Computed values

pristine am-InGaZnO4 surface, surface In atom (bonded to 3 O, and to C of the adsorbate; 0.6 Å below the adsorbate-free surface's top heavy atom) beside reacted AlMe3 (split into C2H6Al (on O and Zn) and CH3 (on In)), coverage 0.86 per nm² by r²SCAN+rVV10 (remark: one small patch, and a learned potential made the glass; other products may be lower) -> smallest bonded In–O distance 2.01 Å, d_max(In–O) 2.19 Å, d(In–C_ads) 2.16 Å